We ran r2SCAN+rVV10 on ErH2(BH4) (I4/mmm) (remark: 4f moments left out) and found that its net spin moment is 0.0 μB/atom.
We ran DFT-r2SCAN on Co4 La1 Ni1 (P-6m2) and found that its net spin moment is 1.1 μB/atom.
When V3CoNi2Si3 (Pnma) is calculated with DFT-r2SCAN, the net spin moment is 0.0 μB/atom.
When CoAl3O6 (R32) is calculated with DFT-r2SCAN, the net spin moment is 0.0 μB/atom.
When Ni3 P5 W1 (P4/mmm) is calculated with r2SCAN+rVV10, the net spin moment is 0.0 μB/atom.
We ran DFT-r2SCAN on Sc16RuGa6Al8Si (Fm-3m) and found that its net spin moment is 0.0 μB/atom.
When Ni1 Ti1 W2 (P4/mmm) is calculated with DFT-r2SCAN, the net spin moment is 0.0 μB/atom.
We ran DFT-HSE06 on Cs1 Fe1 O2 (Cmce) and found that its net spin moment is 0.0 μB/atom.
When RhIrAl2 (P4/mmm) is calculated with DFT-r2SCAN, the net spin moment is 0.0 μB/atom.
When Ag2 O5 Sb1 Sc1 (P2_1/c) is calculated with r2SCAN+rVV10, the net spin moment is 0.0 μB/atom.
We ran r2SCAN+U on Cu3AlO6 (Pmma) (remark: the magnetic order is undecided) and found that its net spin moment is 0.1 μB/atom.
We ran DFT-r2SCAN on Al4 O5 (P2_1/c) and found that its net spin moment is 0.0 μB/atom.
When Fe1 Mn1 Ru2 (Pmm2) is calculated with DFT-r2SCAN, the net spin moment is 0.0 μB/atom.
We ran r2SCAN+rVV10 on ZrW2O7 (C2/c) (remark: the magnetic order is undecided) and found that its net spin moment is 0.1 μB/atom.
When Si1 W2 (Fddd) is calculated with DFT-r2SCAN, the net spin moment is 0.0 μB/atom.
We ran DFT-r2SCAN on Al3 N5 Ni1 Si1 (P-42m) and found that its net spin moment is 0.0 μB/atom.